orthorhombic WPt2 (Immm) / HSEsol / density of states within about 0.4 eV of the Fermi level: 0.408 states/eV per atom
monoclinic V2Ru3Ir3 (Pm), neutral Ir-site vacancy (site 2 of 3), calculated in a cell of 32 atoms / DFT-PBEsol / density of states within about 0.4 eV of the Fermi level: 0.973 states/eV per atom
cubic Ta3Rh (Pm-3n), neutral Ta on the Rh site, calculated in a cell of 32 atoms / DFT (r2SCAN) / density of states within about 0.4 eV of the Fermi level: 0.611 states/eV per atom
monoclinic Ni2Al9 (P21/c), Hg-for-Al substitution (site 5 of 5), 1-in-36 replacement / MS1 / density of states within about 0.4 eV of the Fermi level: 0.314 states/eV per atom
hexagonal SrPtZn (P-6m2), Hg-for-Zn substitution, 1-in-8 replacement / GAM / density of states within about 0.4 eV of the Fermi level: 0.409 states/eV per atom
rhombohedral FeZnO3 (R-3), Cd-for-Zn substitution, 1-in-8 replacement / DFT (r2SCAN) (remark: doubtful: the cells may differ in a second way, such as a distortion that only some of them made, so their differences needn't come from the stated change) / density of states within about 0.4 eV of the Fermi level: 0.120 states/eV per atom / spin polarisation near the Fermi level: 24.09 % / largest spin moment on one atom: 3.973 μB
tetragonal Mo5RuAl2 (P-4m2), neutral Al on the Ru site, calculated in a cell of 32 atoms / HISS / density of states within about 0.4 eV of the Fermi level: 0.390 states/eV per atom
monoclinic Sn2GeSi2 (C2/m), As-for-Ge substitution, 1-in-6 replacement / HISS / density of states within about 0.4 eV of the Fermi level: 0.243 states/eV per atom
tetragonal VWSn (I4/mmm), Ta-for-vanadium substitution, 1-in-10 replacement / DFT-PBEsol / density of states within about 0.4 eV of the Fermi level: 0.838 states/eV per atom
hexagonal Sc3PdGa5 (P-62m), Pb-for-Ga substitution (12-fold site), Pb doping level: 20% / DFT (r2SCAN) / density of states within about 0.4 eV of the Fermi level: 0.403 states/eV per atom
YPdZnGe2 (I-4m2), Cu substituting for Pd, 1 in 5 / HSE03 / density of states within about 0.4 eV of the Fermi level: 0.183 states/eV per atom
tetragonal Ca2TaPt3Si4 (P-4m2), neutral Si-site vacancy (site 2 of 3), calculated in a cell of 40 atoms / DFT-PBEsol / density of states within about 0.4 eV of the Fermi level: 0.468 states/eV per atom
trigonal K3Ta2PbO9 (P-3m1), neutral Ta self-interstitial, calculated in a cell of 30 atoms / DFT (r2SCAN) / density of states within about 0.4 eV of the Fermi level: 0.080 states/eV per atom
orthorhombic Ti2AgCuAl2 (Amm2), neutral Ag-site vacancy (12-fold site), calculated in a cell of 36 atoms / hybrid DFT (HSE06) / density of states within about 0.4 eV of the Fermi level: 0.377 states/eV per atom / spin polarisation near the Fermi level: -2.03 % / net spin moment of the cell: 18.49 μB / largest spin moment on one atom: 1.457 μB
orthorhombic TaNb2 (Cmmm) / DFT-PBEsol / density of states within about 0.4 eV of the Fermi level: 1.355 states/eV per atom
Zr2V3Ir (R-3m), Pt substituting for Ir, 12.5% Pt / hybrid DFT (HSE06) (remark: doubtful: the average over energy may be far from the value at the Fermi level itself, and can even change the other way) / density of states within about 0.4 eV of the Fermi level: 0.446 states/eV per atom
triclinic CoPt3Cu4 (P-1) / HISS / density of states within about 0.4 eV of the Fermi level: 0.238 states/eV per atom / spin polarisation near the Fermi level: -4.11 % / largest spin moment on one atom: 2.391 μB
tetragonal Ta8Cr (I4/mmm) / DFT (r2SCAN) / density of states within about 0.4 eV of the Fermi level: 1.203 states/eV per atom
monoclinic Hf4TaNb2C7 (Cm) / LDA+SOC / density of states within about 0.4 eV of the Fermi level: 0.278 states/eV per atom
orthorhombic Ba2CuO3 (Immm), Be-for-Cu substitution, 1-in-5 replacement / DFT-PBEsol (remark: doubtful: a missing or small moment may come from starting with too little spin, or none) / density of states within about 0.4 eV of the Fermi level: 0.085 states/eV per atom
rhombohedral PtPd3Bi8 (R-3) / r2SCAN+SOC / density of states within about 0.4 eV of the Fermi level: 0.433 states/eV per atom
orthorhombic La2Ni4GeP3 (Cmm2), Sb-for-P substitution (site 3 of 3), 1-in-9 replacement / AM05 / density of states within about 0.4 eV of the Fermi level: 0.497 states/eV per atom
Ca2RhN2 (I4/mmm), neutral H interstitial, 25-atom cell / DFT (r2SCAN) / density of states within about 0.4 eV of the Fermi level: 0.630 states/eV per atom
trigonal Pd2AuSe3 (P-3m1) / TM / density of states within about 0.4 eV of the Fermi level: 0.348 states/eV per atom